Simulation summary

Crystal  Space group  System  Method  Remark  Result
H2* + Cl* → HCl* + H* on an Co/Si-terminated CoSi(100) slab  -  -  rev-vdW-DF2  this method missed its lab check; no saddle was found on the path  maximum energy along the proposed reaction path, relative to the separately adsorbed reactants 1.14 eV
a-In–Ga–Zn–O with cation ratio In:Ga:Zn = 3:2:1  -  O atom (bonded to 1 In, 1 Ga and 1 Zn; 3.28 Å from the defect) at an O vacancy holding two H (charge 0; as two H on metals; the missing O was bonded to 2 In and 1 Zn; nearest metals In at 2.0 Å, Zn at 2.3 Å, In at 2.4 Å, Ga at 2.8 Å and Ga at 3.4 Å)  LAK on r2SCAN geometries  such values missed their lab check; a learned potential made the glass  nuclear quadrupole coupling constant C_Q of ¹⁷O -4.89 MHz
cristobalite-like GeSe2  I-42d, No. 122  Br_Se  DD-RSH-CAM  this method missed its lab check  charge-state transition level (+/-) referenced to the VBM 1.67 eV; charge-state transition level (+/-) under the CBM 1.20 eV
Si3W5  I4/mcm, No. 140  off-center C on W's site, Wyckoff position 4b (W)  r²SCAN  -  point-defect relaxation volume from a 192-site supercell calculation -7.0 Å3; distance from the point-defect atom to the closest silicon atom 1.98 Å; distance of the C defect atom from the centre of its site 1.08 Å; Bader charge on the C point-defect atom -1.62 e
Pt(111) (clean surface)  -  dicarbonyl(methylcyclopentadienyl)(nitrosyl)molybdenum adsorbed, cell footprint 1.07 nm²  r2SCAN+rVV10  its electronic state is in doubt  dipole moment change per cell upon adsorption (positive end outward = positive) 0.68 e Å; ΔΦ -1.16 eV; ZPVE contribution to the adsorption energy 0.00 eV; harmonic adsorption entropy at 250 °C and 1 bar -215 J/(mol K)
isolated neutral Sn–Hg diatomic system  -  state: lowest found, energy reference: free atoms  scalar-relativistic CCSD(T)  not checked against measurements  interatomic potential at 0.9 Å 530.5 eV; interatomic potential at 1 Å 339.2 eV; interatomic potential at 1.1 Å 221.5 eV; interatomic potential at 1.2 Å 145.2 eV; interatomic potential at 1.3 Å 94.30 eV; interatomic potential at 1.4 Å 61.11 eV
CO on the clean bixbyite Y2O3(111) surface  -  0.52 intact molecules per nm²  r2SCAN+rVV10  -  adsorbate charge state from Bader charge analysis (net charge, electron gain negative) -0.08 e; change in vacuum level on adsorption 0.02 eV
gas-phase reaction AlMe2(NHEt) → AlHMe2 + HN=CHMe  -  -  transition-state theory on r2SCAN-D4//PBE0-D3(BJ)  not checked against measurements; the saddle lies below the separated products  lg(k∞/s⁻¹) at T = 200 °C -2.4; lg(k∞/s⁻¹) at T = 300 °C 0.7; lg(k∞/s⁻¹) at T = 400 °C 2.6
elementary step Nb(CH3)2* + * → Nb(CH2)(CH3)* + H* on NbSi2(10-12) with Si termination  -  -  harmonic transition-state theory on optB88-vdW//rev-vdW-DF2  the same calculation in rev-vdW-DF2 missed its lab check on barriers; a bond is so stretched that an adsorbate may be little more than its pieces  log10 of the rate constant of the forward reaction in s⁻¹ at 200 °C 4.6; log10 of the rate constant of the forward reaction in s⁻¹ at 300 °C 6.0; log10 of the rate constant of the forward reaction in s⁻¹ at 400 °C 7.0
AlIr  Pm-3m, No. 221  free-standing 1.06 nm thick (110) film, slab of 5 atomic layers, ordered N adlayer (7.9 atoms/nm²) on the top surface  PBEsol on rescaled r2SCAN geometries  -  DOS at E_F per conductor atom 0.358 states/(eV atom)
electron-impact dissociative attachment of SiF3(OAc) gas forming SiF2(OAc) and F⁻  -  -  r2SCAN-D4//ωB97X-D3(BJ)  not checked against measurements  thermochemical threshold at 0 K 3.53 eV
O vacancy in the near-interface region of crystalline monoclinic HfO2(001) on amorphous SiO2  -  0.5 Å into the monoclinic HfO2 from interface 2, at a site bonded to 2 Hf + 1 Si  HSE  one site in one model; this method missed its lab check  defect effective U parameter centered on charge state -1 0.55 eV
O at the (20-21)[1-210] symmetric tilt grain boundary in hcp Ru  -  solute coverage 1.39 atoms/nm²  RPBE  the same calculation in r2SCAN missed its lab check  ΔE_seg of the lowest-energy segregation site vs. the most stable bulk Ru site (negative = favourable) -1.06 eV
an isolated pair of neutral Fe and La atoms  -  lowest electronic state found, relative to the separate atoms  scalar-relativistic PBE0  not checked against measurements  interatomic potential at 1.3 Å 26.18 eV; interatomic potential at 1.4 Å 14.18 eV; interatomic potential at 1.5 Å 6.882 eV; interatomic potential at 1.6 Å 2.624 eV; interatomic potential at 1.8 Å -0.703 eV; interatomic potential at 2 Å -1.752 eV
Al3Ni5  Cmmm, No. 65  antisite disorder, long-range atomic order 0.00, ordered limit 1, random limit 0  LDA on PBEsol geometries  a cell changed shape, which a film might not allow  DOS at E_F 0.65 states/(eV atom); excess energy per atom over the defect-free crystal 0.207 eV/atom
4H-CSi  -  Ti_Si-V_Si associate, 4H polytype, charge -3, spin 1/2, on the hexagonal site of Si and the quasi-cubic site of Si, about C1 symmetry, nucleus: Si with 4 C at 1.83 to 1.91 Å, 1.83 Å from the atom with the most spin, the higher in isotropic coupling's size of 2 such  PBEsol on HSE06 geometries  -  Voronoi spin population of the atom 0.012 electrons
gas-phase dissociative electron attachment e⁻ + In(dmp) → In + dmp⁻  -  dmp: 3-dimethylaminopropyl  B2GP-PLYP-D3(BJ)//ωB97X-D3(BJ)  not checked against measurements  thermochemical threshold at 0 K 2.59 eV
bare buckled-dimer Ge(100), p(2×2) cell, following bromine adsorption to 6.3 × 10¹⁴ cm⁻²  -  simulation cell with a 1.28 nm² cross-section parallel to the surface  rev-vdW-DF2//r2SCAN+rVV10  r2SCAN+rVV10 missed its lab check on level shifts  vacuum level offset between the modified and unmodified surfaces (modified minus unmodified), referenced to the bulk-like region of the slab 1.07 eV
amorphous In-Ga-Zn oxide (In:Ga:Zn = 1:3:2)  -  Ga atom (neighbours O at 1.83, 1.85 and 1.90 Å; nearest metal Ga at 3.10 Å; 1.89 Å from the defect) with the most spin in its sphere at an O vacancy (charge +1; the missing O was bonded to 3 Ga; nearest metals Ga at 1.9 Å, Ga at 1.9 Å, Ga at 2.1 Å, Ga at 3.5 Å and Ga at 3.6 Å)  HSE06 on r2SCAN geometries  a learned potential made the glass; this form is never the stable one in HSE06  s-projected atomic spin population (PAW sphere) 0.157 electrons; p-projected spin density integrated over the atomic PAW sphere 0.128 electrons; d component of the site-projected spin magnetisation (PAW sphere) 0.003 electrons
BaCd2Pt  Cmcm, No. 63  r2SCAN-relaxed structure, a < c < b  r2SCAN + Boltzmann transport with a constant relaxation time  this method missed its lab check on Hall coefficients for a constant mean free path; a component's sign depends on the scattering that is assumed; so anisotropic that a polycrystal's value can lie far from the mean  ordinary low-field Hall coefficient R_H for B ∥ a at 295 K (negative for electrons) 4.15 ×10⁻¹⁰ m³/C; low-field ordinary Hall constant at 295 K for a field applied along the b direction (positive if hole-like) 3.13 ×10⁻¹⁰ m³/C; 295 K low-field ordinary Hall coefficient (B along c, electrons negative, holes positive) -0.431 ×10⁻¹⁰ m³/C; ordinary ⟨R_H⟩ (295 K, B → 0, orientation average) 2.29 ×10⁻¹⁰ m³/C
AuCuSn  I4/mmm, No. 139  (111) surface orientation, in-plane transport direction orthogonal to [1-10], no grain boundaries, purely diffuse surface scattering  r2SCAN + a Boltzmann size-effect model  not checked against measurements; its bulk resistivity comes from a calculation that missed its lab check  resistivity at 295 K for a film thickness of 5 nm 29.8 μΩ cm; resistivity at 295 K for a film thickness of 10 nm 22.6 μΩ cm; resistivity at 295 K for a film thickness of 20 nm 18.9 μΩ cm
AlN(0001) (top-layer Al sites: 75% Al-OH, 25% Al-H2O)  -  etch step *Al + *OH + HBr(g) → *Al-Br + H2O(g) (HBr turning OH into H2O), computational cell spanning 1.00 nm² in the surface plane  HSE06-D3(BJ)//r2SCAN+rVV10  not checked against measurements; a higher saddle may lie on the way; other bonds change too; the polar slab has an unscreened field; the saddle covers only a later part of the step; the saddle may be that of another motion; the surface is metastable, as it has a lower form  activation energy barrier with the start of the path taken as zero 0.34 eV; relative TS energy (separated reactants = 0) -0.58 eV; overall barrier height (greatest energy of any state above any preceding one, desorption steps included) 0.45 eV
alpha-Al2O3  R-3c, No. 167  Li_Al  DD-RSH-CAM  the host's gap may be too wide  charge-state transition level (2+/+) referenced to the VBM 0.87 eV; charge-state transition level (2+/+) under the CBM 9.11 eV; charge-state transition level (+/0) referenced to the VBM 2.07 eV; charge-state transition level (+/0) under the CBM 7.91 eV; charge-state transition level (0/-) referenced to the VBM 2.42 eV; charge-state transition level (0/-) under the CBM 7.56 eV
gas-phase ion-pair dissociation e⁻ + LaCl3(PH3) → LaCl2(PH3)⁺ + Cl⁻ + e⁻  -  -  PBE0-D3(BJ)//ωB97X-D3(BJ)  not checked against measurements  thermochemical threshold at 0 K 7.19 eV
wurtzite AlN with B on 4.17% of the cation sites  -  (0001) film at +2% biaxial strain, one quasi-random Al46B2N48 cell  GGA-PBEsol  the same calculation in r2SCAN+rVV10 missed its lab check  thickness-mode electromechanical coupling coefficient kt² 12.5 %
a-In–Ga–Zn–O with cation ratio In:Ga:Zn = 1:1:2  -  Zn atom (bonded to 5 O; 2.86 Å from the defect) at an O vacancy holding two H (charge 0; as two H on metals; the missing O was bonded to 2 In and 2 Zn; nearest metals Zn at 1.8 Å, In at 2.2 Å, In at 2.4 Å, Zn at 3.0 Å and Ga at 3.4 Å)  HSE06 on r2SCAN geometries  such values missed their lab check; a learned potential made the glass  ⁶⁷Zn quadrupolar coupling constant C_Q 19.8 MHz
Si2Cl6 on the clean bixbyite In2O3(111) surface  -  0.56 intact molecules per nm²  HSE06-D3//r2SCAN+rVV10  not checked against measurements; at best metastable, as a reacted form is lower in r2SCAN+rVV10  adsorption energy (negative if bound) -1.19 eV
Na atom dissolved interstitially in amorphous Ta3N5  -  ε_F = E_g/2, referenced to the VBM  r2SCAN+rVV10 on r2SCAN geometries  not checked against measurements; a learned potential made the glass  ground-state charge state 1 e
wurtzite GaN  P6_3mc, No. 186  Al_i, q = +3  r²SCAN  -  on-site force constant of Al along the softest direction 13.3 eV/Å²; intermediate principal value of the onsite force-constant tensor Φ_ii of the aluminum atom 21.8 eV/Å²; on-site spring constant k_max of aluminum in the direction of greatest stiffness 21.8 eV/Å²
C14 Mg2Sr  -  r²SCAN geometry  HSE  -  average Fermi velocity 6.06 ×10⁵ m/s
W(110) with 3.5 O/nm² on the terrace  -  etch step *WO + *O → WO2(g) (the W is an adatom, and takes O from the terrace), simulation cell with a 1.13 nm² cross-section parallel to the surface  RPBE//r2SCAN+rVV10  not checked against measurements  ΔE_rxn including desorption of the products 4.64 eV; reaction energy with the products still adsorbed 0.29 eV; desorption energy of the product molecule 4.34 eV; ΔE_r to the lowest-energy adsorbed product found -0.66 eV; energy cost of releasing the gaseous product from its lowest adsorbed form found 5.30 eV
gaseous RuHCl  -  name: chlorohydridoruthenium  B2GP-PLYP-D3(BJ)//ωB97X-D3(BJ)  not checked against measurements; a ground state's spin is unsure  ionization energy without geometry relaxation 9.78 eV; adiabatic ionization potential 8.43 eV; vertical first electron affinity 2.19 eV; electron affinity E(optimized neutral) − E(optimized anion) 2.29 eV